DFT results

formula	symmetry	method	absorption cross section per unit volume of a small sphere in water from 400 to 700 nm [μm²/μm³]	absorption cross section per unit volume of a small sphere in water from 700 to 1350 nm [μm²/μm³]
Sc₆SnAs₂Te₃	C2/m	r2SCAN	14	7.2
ZrIr₃Si₂	C2/m	r2SCAN	11	4.6
RuSb	Pnma	r2SCAN	12	6.2
FeCu4ZnAl2	P4/mmm	r2SCAN	17	5.9
ordered Zr₀.₅Ti₀.₅Rh	P4/mmm	r2SCAN	13	4.2
NiCu₅Au₄	P4/mmm	r2SCAN	26	3.0
Y₈C₃OS₄	R3̄m	r2SCAN	14	18
La₂ScPt₄Si₃	P4̄m2	r2SCAN	17	9.1
CaAu₂P₄	Fddd	r2SCAN	5.8	0.90
Y₂NiCu₃Al₄	P4̄m2	r2SCAN	26	4.6
Na₂NiH₅	P4/mmm	r2SCAN	39	1.5
Zr₆CO	R32	r2SCAN	16	5.1